At the scalar-relativistic LDA level, an isolated neutral Zr–Pd atom pair (pair energy minus the sum of the isolated-atom energies, lowest state found) (remark: not checked against measurements) shows an interaction potential at an internuclear distance of 2.2 Å of -4.577 eV.
At the RPBE level, Ni$_3$Mg$_2$Si Laves phase (remark: not checked against measurements) shows a Fermi surface area (both spin channels included) of 17.8 Å⁻², a v$_F$ (Fermi-surface average) of 4.27 ×10⁵ m/s and an electronic density of states at the Fermi energy, N(E$_F$) of 0.427 states/(eV atom).
According to HSE06+D3(BJ)//r2SCAN+rVV10, Cu_2 supported on CH$_3$-passivated Si(111), every top-layer Si atom capped by a single CH$_3$ (lowest-energy structure found, unreacted with the surface) (remark: the same calculation in r2SCAN+rVV10 missed its lab check; may include a change of the surface itself) has a cohesive energy per atom of the adsorbed cluster, including its bonding to the surface, vs. free atoms (positive = bound) of 1.25 eV.
At the optB88-vdW//rev-vdW-DF2 level, the formation of SiClI* and an adsorbed iodine atom from SiClI$_2$* on silicon-terminated C49-type TiSi$_2$(021) (Miller indices for a < c < b) (remark: the same calculation in rev-vdW-DF2 missed its lab check; the surface itself rearranges; an adsorbate has partly split; the barrier may be far too high, as the path may not begin at the reactant's lowest pose) shows an activation barrier relative to the adsorbed reactant of 0.42 eV.
At the r2SCAN meta-GGA level, a W$_{Ti}$ center in ordered PbZr$_{0.5}$Ti$_{0.5}$O$_3$ [R3m, No. 160] shows a Bader charge of the W atom in charge state +2 of 3.18 e, a Bader charge of the W atom in charge state +1 of 2.89 e and a Bader charge of the W atom in charge state 0 of 2.65 e.
According to PW6B95-D3(BJ)//ωB97X-D3(BJ), the homogeneous gas reaction RhCl₃ + SiCl₃ → RhCl₂ + SiCl₄ (abstraction route) (remark: the same calculation in ωB97M-V missed its lab check on activation energies; a ground state's spin is unsure) has a 298 K activation enthalpy for the doublet channel measured from the separated-reactant asymptote of -39.1 kJ/mol.
At the ωB97M-V/SMD//B3LYP-D4 level, the third transition state in the aqueous cleavage of the Si-Ge bond of SiH(GeH3)(OH)-GeH3 (a cluster model of SiGe) by OH⁻ (3 further explicit waters, etchant at 1 mol/L, associative path; at this point: H transfer) shows a q$_{IAO}$(central Si) of 1.26 e and a leaving Ge atom charge (IAO) of -0.08 e.
According to PBEsol on r2SCAN+rVV10 geometries, a shorted capacitor of wurtzite Al0.67Sc0.33N (0001) between Al(111) electrodes (8 cation planes thick, ordered alloy with zigzag chains of the rarer cation, fcc Al strained to fit the film, abrupt single-domain model, with 1 N added for each outermost cation at its top interface, at the top electrode) (remark: the same calculation in r2SCAN+rVV10 missed its lab check; an electrode reconstructed; a band edge is near the Fermi level in r2SCAN+rVV10, so carriers may spill into the film; includes any change in the interface's bonding) has an electron barrier change ΔΦ$_n$ upon polarization switching (away from the electrode minus toward it) of 1.31 eV.
At the r2SCAN meta-GGA level, Ni on Ge's site in diamond-cubic Ge [Fd-3m] (net spin 1 μB at charge -1 and 2 μB at charge -2) (remark: the spin is unsure; such values missed their lab check) shows a Franck–Condon shift d$_{FC}$ in charge state -1, from the geometry of charge state -2 of 0.03 eV, a mean number of phonons emitted (Huang–Rhys factor) on relaxing in charge state -1 from the charge -2 geometry of 3.2, a ħω_eff, charge state q = -1, along the -1/-2 configuration coordinate of 11 meV, a Franck–Condon shift d$_{FC}$ in charge state -2, from the geometry of charge state -1 of 0.05 eV, a mean number of phonons emitted (Huang–Rhys factor) on relaxing in charge state -2 from the charge -1 geometry of 3.8 and a ħω_eff, charge state q = -2, along the -1/-2 configuration coordinate of 12 meV.
According to ωB97M-V//r2SCAN+rVV10, the ligand transfer F* + SiCl4 → Cl* + SiFCl3, which hands Cl to a top Al atom (originally bonded to 2 O and 2 F) on amorphous Al$_2$O$_3$ with 7.2×10¹⁴ F atoms/cm² (surface area of 1.11 nm² per cell) (remark: r2SCAN+rVV10 missed its lab check on barriers; one patch of a glass that a learned potential made; the surface is metastable, as it has a lower form) has an activation barrier relative to the adsorbed state of 0.69 eV, a TS energy relative to separated reactants of 0.12 eV, a barrier for the reverse step, starting from the adsorbed products of 0.80 eV and a maximum energy climb along the path through desorption, from any state to a later one of 0.69 eV.
At the optB88-vdW//rev-vdW-DF2 level, the elementary step CH$_2$C(O)CHC(C)O* + * → CH$_2$C(O)CHCO* + C* on Ru(0001) (remark: the same calculation in rev-vdW-DF2 missed its lab check) shows an activation barrier relative to the adsorbed reactant of 0.81 eV.
At the ωB97X-D3(BJ) level, gaseous FeO2⁺ (quartet, rearranged, cation of: iron dioxide) (remark: lacks the spin-orbit correction) shows a zero-point energy of 0.132 eV.
According to PBEsol + Landauer transport, the fcc Rh(111) / 1 atomic plane of hcp Ti(0001) / fcc Rh(111) junction (written from the bottom layer up, lattice-matched with 16:13:16 surface cells, strains up to 1%, close-packed rows misoriented by 14° at the lower interface and 14° at the upper, upper lead a twin of the lower) (remark: the same calculation in r2SCAN missed its lab check on sharp joins of pure metals; an idealized interface) has an area-specific resistance of 0.806 fΩ m², a mean electron reflectance of 64.1 % and a G/A (Landauer) of 0.7959 ×10¹⁵ S/m².
At the DFT (PBEsol) level, the band of the Hf-O stretch of OH bonded to Hf (mixed with the bend of OH bonded to Hf; the 2nd highest in wavenumber of 3 such; one mode per cell) at the reacting site before the step Hf-O-H* + HfCl4 → Hf-O-HfCl3* + HCl (earlier: HfCl4 binds at O-H and loses Cl as HCl, then H2O replaces the grafted group's Cl with OH, releasing HCl (three times)) on α-cristobalite SiO$_2$(101) slab bearing 4.9 single silanols (≡Si-OH) per square nanometer of surface (in-plane cell area of 1.6 nm²) (remark: such values missed their lab check in r2SCAN+rVV10; less sure, as it couples to atoms that were held) shows a wave number (harmonic) of 618 cm^-1.
At the r2SCAN-D4//ωB97X-D3(BJ) level, gaseous Co(allyl)(CO) (name: (allyl)(carbonyl)cobalt) (remark: not checked against measurements; not a one-electron transition, so may not be a spectrum's first strong band) shows a VDE (anion) of 1.62 eV.
At the DD-PBE0 on HSE06 geometries level, the Mg$_{Hf}$-V$_{O}$ associate in monoclinic hafnium oxide (charge -1, spin 1/2, on the O site with 3 Hf at a mean 2.08 Å, about C1 symmetry, nucleus: Hf with 6 O at 2.03 to 2.23 Å, with the most spin) (remark: hardly checked against measurements for such a metal; the orbital term is left out, and may be large; the isotropic part lacks core polarization) shows an A$_{iso}$(¹⁷⁷Hf) of 225 MHz and a ¹⁷⁷Hf anisotropic hyperfine parameter b (A∥ = a + 2b) of 15.0 MHz.